DFT results

r²SCAN ΔSCF predicts that a Zn atom (neighbours O at 1.97, 1.97 and 2.02 Å; H at 1.64 Å; nearest metal Zn at 3.10 Å; 1.64 Å from the defect) at interstitial H (charge -1; as H on metal; nearest metals Zn at 1.6 Å, In at 2.0 Å, Ga at 2.9 Å, Ga at 3.1 Å and In at 3.3 Å) in low-density amorphous InGaZnO4 (5.24 g/cm³) (remark: not checked against measurements; a learned potential made the glass; usually not the lowest form at this charge; without the cell's charged background, about 0.2 eV higher per unit of positive charge) has a core-level Zn 2p binding-energy shift (relative to its element's mean in the defect-free film) of -0.22 eV.